First-principles data

Formula, System, Functional, Remark, Result
decomposition of MoO2Br2* to MoOBr2* + O* over silicon-terminated Mo3Si(110) with preadsorbed bromine (7.4 atoms/nm²), 1.35 nm² cell, harmonic transition-state theory on r2SCAN+rVV10//rev-vdW-DF2, "the same calculation in rev-vdW-DF2 missed its lab check on clean surfaces' barriers; the layer rearranges into a higher form than its reference, and a lower one may exist; no saddle, and the path may rise further; may be too fast, as any rise to the separated fragments isn't counted", log10 of the forward rate constant in s⁻¹ (200 °C) 5.5; log10 of the forward rate constant in s⁻¹ (300 °C) 6.4; log10 of the forward rate constant in s⁻¹ (400 °C) 7.0
one F atom replacing one O atom in amorphous In-Ga oxide (In:Ga atomic ratio 1:2), "at an O site originally bonded to Ga at 1.83 Å, In at 2.06 Å, In at 2.15 Å, Fermi level at the conduction band minimum, against ½F2 and ½O2", DD-PBE0, a learned potential made the glass; not checked against measurements; one site in one model; it settled at another place or with other bonds; includes a lasting rearrangement of the glass, formation energy (charge +1) 0.00 eV
amorphous In-Zn oxide (In:Zn = 2:1), "H atom (neighbours In at 1.82 Å (which has 4 O), In at 2.01 Å (5 O); nearest O at 2.74 and 2.82 Å) at an O vacancy holding one H (charge 0; as H on metal; the missing O was bonded to 3 In; nearest metals In at 2.1 Å, In at 2.2 Å, In at 2.8 Å, In at 2.9 Å and In at 3.5 Å)", DFT (r2SCAN), not checked against measurements; a learned potential made the glass; the structure isn't a minimum in HSE06; this form is never the stable one in HSE06, isotropic ¹H hyperfine coupling 30.3 MHz; principal ¹H hyperfine value (smallest in size) 27.5 MHz; principal ¹H hyperfine value (middle in size) 28.0 MHz; principal ¹H hyperfine value (largest in size) 35.3 MHz
one Cl atom on free-standing h-BN monolayer with a V4 pore (one N plus three neighbours removed) whose 6 rim atoms each bond one H, at the transition state for passing through, r2SCAN+rVV10, within the noise, "harmonic wavenumber of the guest with the sheet held still (3rd highest mode, negative if imaginary) -85 cm-1"
AlN(10-10) (clean surface), "reaction C3H8(g) → CH(CH3)2* + H* (dissociative adsorption; CH(CH3)2 goes to the Al atom and H to the N atom) at two top atoms that face each other across a trough (bare Al and bare N), 1.23 nm² cell", HSE06-D3(BJ)//r2SCAN+rVV10, r2SCAN+rVV10 missed its lab check on barriers, activation barrier (from the adsorbed state) 0.59 eV; transition-state energy (relative to the separated reactants) -0.11 eV; reverse barrier 1.10 eV; overall barrier (largest rise from any state to a later one) 0.59 eV
"bare Ge(100), with buckled dimers (p(2×2))", "Cl atom (bonded to Ge of the surface) of reacted PCl3 (split into Cl2P (on Ge) and Cl (on Ge)), coverage 0.78 per nm²", PBEsol ΔSCF on r2SCAN+rVV10 geometries, "its lab check passed, but had no case like this; other products may be lower", "core-level Cl 2p3/2 binding energy (from the vacuum level of the adsorbate-free surface, calibrated to one measured line) 203.08 eV"
interstitial Cl in the Mo(100) subsurface, "1.3 Cl atoms/nm², most stable site 2.15 to 4.3 Å deep", rev-vdW-DF2, "metastable, as a structure with a displaced host atom lies over 1 eV lower", vibrational frequency of Cl in the fixed host (lowest of three modes) 217 cm⁻¹; vibrational frequency of Cl in the fixed host (middle of three modes) 445 cm⁻¹; vibrational frequency of Cl in the fixed host (highest of three modes) 470 cm⁻¹
4H-SiC, "H interstitial next to a vanadium dopant on a Si site, on the quasi-cubic site of Si, net spin 1 μB at charge -1 and 2 μB at charge -2", DD-r2SCAN + one-dimensional multiphonon theory with HSE06 coupling, "such values missed their lab check badly, and real capture can be far faster", direct multiphonon capture cross-section at 300 K (electron capture at charge -1) 5e-19 cm²
gaseous AlH2(NH3), name: amminedihydridoaluminium, G0W0@ωB97X-D3(BJ)//ωB97X-D3(BJ), not checked against measurements, "binding energy of occupied level 1 (counted from the highest, with levels of like energy grouped) 6.6 eV; binding energy of occupied level 2 (counted from the highest, with levels of like energy grouped) 10.1 eV; binding energy of occupied level 3 (counted from the highest, with levels of like energy grouped) 10.4 eV; binding energy of occupied level 4 (counted from the highest, with levels of like energy grouped) 11.7 eV; binding energy of occupied level 5 (counted from the highest, with levels of like energy grouped) 12.1 eV; binding energy of occupied level 6 (counted from the highest, with levels of like energy grouped) 15.3 eV"
Ga3≡As• dangling bond near the HfO2/GaAs(110) interface, "1.2 Å into the GaAs from interface 2, the lower (110) face of GaAs against HfO2, total charge +1, reaction: As-H → bare As + H in a nearby bond", hybrid DFT (HSE06), "one path at one site in one model; the bonds that change differ from those named; a carrier stays in the bands, so the reacting atoms have another charge; not checked against measurements", forward barrier 1.44 eV; reverse barrier 1.45 eV; reaction energy (final less initial state) -0.01 eV
"overall Ni(s) deposition reaction from NiCl2(g) and HCOOH(g), releasing CO2(g) and 2 HCl(g)", -, ωB97M(2) with measured sublimation enthalpies, the same calculation in ωB97M-V missed its lab check, reaction enthalpy at 298 K -1.19 eV
HfO2 on SiO2/Si(001), O atom (bonded to 1 Si at 1.72 Å and 2 Hf at 2.03 to 2.17 Å; 1.9 Å from the defect's centre; 0.3 Å into the amorphous SiO2 from the SiO2/HfO2 interface nearest the channel's upper face) at an O vacancy (charge +2; 0.5 Å into the amorphous SiO2 from the SiO2/HfO2 interface nearest the channel's upper face) in a stack, hybrid DFT (HSE06), one small model of the interface; includes a wider rearrangement of the stack; the defect has rebonded away from its first site, intrinsic-atomic-orbital (IAO) charge of O (ground state) -0.80 e